Formula	Space group	System	Theory	Remark	Result
Sr2Au2Bi	Immm, #71	-	vdW-DF2	doubtful: it includes the strain energy of another functional's geometry	energy relative to the Cmmm phase 39.62 meV/atom
ScRhPtSn	I-4m2, #119	-	BEEF-vdW	-	V/N 17 Å^3/atom
SiH4	I-43m	-0.8% biaxial strain in the (111) plane	HSE06+D3	doubtful	hole effective mass mh* harmonically averaged over directions 1.396 m_0
Cr3Si-type trimolybdenum silicide	-	(001) plane strained biaxially by +3%, remaining dimensions unchanged	PET-OMAD-S (machine-learned potential)	-	total energy per atom referenced to zero strain 45.78 meV/atom; average in-plane stress (tensile positive) 15.95 GPa
TaSSe	-	2D sheet, with the lattice vectors of MoSSe	DFT-LDA	doubtful	WF 5.8 eV
KNiCl3	Pm-3m	on the lattice of KHgCl3	HSE03	-	maximum local spin moment 1.782 μ_B
Y2CoCrO6	R-3	-	vdW-DF-cx	doubtful: it includes the strain energy of another functional's geometry	ΔHf -2.7 eV atom⁻¹
CoPt2Pd	P4/mmm, #123	parallel spin configuration	DFT (PBEsol)	-	V/N 14 Å^3/atom
CoPdAs	P4/nmm, #129	-	DFT-LDA	-	density of electronic states g(E) within roughly 0.2 eV on either side of the Fermi level 0.200 states/eV per atom
LiNbFeSn	F-43m, #216	-	r2SCAN meta-GGA	-	hole effective mass mh* harmonically averaged over directions 0.862 m_0
Hf4Ru5Li	P4/mmm, #123	with the lattice vectors of Hf4Ru5Zn	MACE-MPA-0 (machine-learned potential)	-	shear modulus (VRH average) 78.61 GPa; E_VRH 200.8 GPa; C11 305.4 GPa; C12 91.53 GPa; C13 70.41 GPa; C33 278.0 GPa
C32H22Br2O2	P-1, #2	at 2 gigapascals	HSE06+D3(BJ)	doubtful	hole effective mass mh* harmonically averaged over directions 1.056 m_0